First-principles data

| crystal | system | functional | d_min(W-Rh) [angstrom] | Bader charge qB of the W impurity [e] | Δδn (normal expansion, relative to clean GB) [angstrom] |
|---|---|---|---|---|---|
| W-decorated Σ5(001) twist GB in fcc-Rh | on Rh sites, solute coverage 1.38 atoms/nm² | r2SCAN | 2.61 | 1.19 | 0.01 |